formula; space group; case; method; remark; result
BeAg2GeO4; I-4, #82; lead incorporated on the silver sublattice (PbAg) (site 2 of 2), 1 in every 8 substituted; r2SCAN; -; "computed widest gap near the Fermi level 1.510 eV; computed gap between filled and empty levels 0.000 eV"
In4GaP4Sb; Cm, #8; oxygen incorporated on the phosphorus sublattice (OP) (site 2 of 4), 1 in every 12 substituted; r2SCAN+D3(BJ); -; computed gap between filled and empty levels 0.000 eV
Bi2STeI2; Pm, #6; sheet, 3-layer slab; HSE06+D3; -; "mean distance to the nearest neighbour 2.921 Å; height between the outermost atoms 17.83 Å; mean spacing of the layers 6.998 Å"
Y4Rh3Bi8; P-4m2, #115; neutral yttrium-on-rhodium antisite (YRh) (site 2 of 3), 30-atom supercell, elemental reference states; r2SCAN; -; formation energy 0.75 eV
(110)-oriented ordered Hg0.5Zn0.5Te surface; I-42d, #122; 6.7 Å thick film; HSE12s; -; computed band gap 1.99 eV
PtAu3Pd2Cu6; I4mm, #107; -; PET-OMat-S (machine-learned potential); -; bulk modulus 153 GPa
mullite-type Bi2Al4O9; -; arsenic incorporated on the oxygen sublattice (AsO) (site 3 of 4), 1 in every 18 substituted; MS0; -; "net spin moment of the cell 0.999 μB; largest spin moment on one atom 0.361 μB"
Sr2MgAu; P4/mmm; (110) surface, 16.1 Å film; PBEsol; -; work function 2.68 eV
RaPdO3; P63mc; neutral Pd vacancy, 30-atom cell, from the pure elements; HSE06; doubtful: it includes the strain energy of another functional's geometry; formation energy 6.92 eV
Ca2Pt2GaSn3; Cm, #8; neutral gallium-site vacancy (VGa), simulation box of 32 atoms; HSE06; -; density of states within about 0.4 eV of the Fermi level 0.283 states/eV per atom
ZrVI6; P-31m, #162; neutral iodine-site vacancy (v_{I}), simulation box of 24 atoms; r2SCAN; not the ground state; "net spin moment of the cell 8 μB; largest spin moment on one atom 2.637 μB"
(100)-oriented Hf2CrSi2 surface; P4/mbm, #127; 6.4 Å thick film; PBEsol+DMFT; -; "largest lasting moment of a d shell in the paramagnet 2.689 μB; largest instantaneous moment of a d shell 3.188 μB"
Tl3NbS4; I-43m, #217; mercury incorporated on the thallium sublattice (HgTl), 16.7% Hg substitution; r2SCAN; -; "mean distance from the doped site to its 4 nearest neighbours 2.954 Å; change in volume per atom -2.924 %"
RbMoBr6; R-3m, #166; -; r2SCAN; -; largest spin moment on one atom 0.952 μB
(010)-oriented AuCu4 surface; Immm, #71; 7.1 Å thick film; HSE06; -; work function 4.33 eV
La3Pt4; R-3, #148; cobalt incorporated on the platinum sublattice (CoPt) (site 2 of 3), 1 in every 16 substituted; AM05; doubtful: it includes the strain energy of another functional's geometry; substitution energy 2.19 eV
CaMgSbI; R-3m, #166; sheet, 2-layer slab; rMS-RPBEl; -; hole mass (harmonic mean over directions) 0.316 m_e
Ta2NbGaN; Cmc21, #36; -; r2SCAN+SOC; doubtful: it includes the strain energy of another functional's geometry; energy of mixing from Ta3GaN and Nb3GaN in the Cmcm structure -4.015 meV/atom
TaNi; P4/nmm; -; optB86b-vdW; -; "density of states within about 0.2 eV of the Fermi level 0.552 states/eV per atom; mean Fermi velocity 4.303 10⁵ m/s"
CsLiSeO4; F-43m, #216; neutral selenium-site vacancy (VSe), simulation box of 56 atoms; HSE06; doubtful: the cell's symmetry or starting geometry may have kept it from a lower structure; "computed widest gap near the Fermi level 3.352 eV; computed gap between filled and empty levels 3.352 eV; net spin moment of the cell 6 μB; largest spin moment on one atom 1.290 μB"
beta-RbCuC2; -; -; HSE06; -; computed band gap 3.18 eV
MoNi3; P63/mmc, #194; neutral nickel-site vacancy (VNi), 24-atom cell, Ni-rich growth conditions; PBEsol; -; formation energy 1.94 eV
(10-11)-oriented Ba2SeH2 surface; P-3m1, #164; 17.3 Å thick film; LDA; -; electron affinity 1.25 eV
ordered In0.25Al0.75N; Cmmm, #65; cadmium incorporated on the indium sublattice (CdIn), 1 in every 4 substituted; LAK; doubtful: it includes the strain energy of another functional's geometry; substitution energy 2.24 eV